DFT results

Task: estimate the r²SCAN+U shifted to the HSE06 gap result for Na4Mn2O5 [Fddd, orthorhombic].
Answer: refractive index at 589 nm for light polarized along a 2.05, refractive index at 589 nm for light polarized along b 1.87 and nc(589 nm) 1.85

Q: What does r²SCAN+rVV10 give for LiGa(NH2)4 [P2_1/c, monoclinic]?
A: The effective hole mass along a direction tilted 4° from the normal to the a–b plane is 1.0 m₀.

Q: What does r²SCAN+rVV10 give for C5H11CuN3O3 [P-1]?
A: The heat of formation is -0.3 eV per atom.

Q: What does r2SCAN give for Pd5Zn4In [P4/mmm]?
A: The hyperbolic window width is 0.00 eV and the average imaginary part of the interband relative permittivity (800–2500 nm) is 23.

Task: estimate the r²SCAN+rVV10 result for C14H9BrOS [P2_1, monoclinic].
Answer: occupation n_2p per C atom 2.8, occupied C 2p band centre relative to the VBM -5.12 eV, occupation n_1s per H atom 0.7, occupied H 1s band centre relative to the VBM -6.10 eV, occupation n_2p per O atom 4.4 and occupied O 2p band centre relative to the VBM -4.98 eV

Task: estimate the GW (G0W0 from r²SCAN) result for Mg3WO6 [R-3, rhombohedral].
Answer: calculated band-gap energy 5.6 eV

Task: estimate the r2SCAN result for La2YAg [P4mm, tetragonal].
Answer: DOS at EF 0.84 per eV per atom

Task: estimate the r2SCAN result for La3Pt2Sn7 [Cmmm].
Answer: R(450 nm) 55 %, R(550 nm) 56 %, R(633 nm) 58 % and R(650 nm) 59 %